Within DFT (r2SCAN), Co2NiIr3 (P-62m) is found to have a formation energy of 0.0 eV/atom.

Within r²SCAN+rVV10, CaLa2IrO6 (P2_1/c) is found to have a density of 7.40 g/cm³, an energy above competing phases of 2 meV/atom and a cohesive energy of 6.39 eV/atom.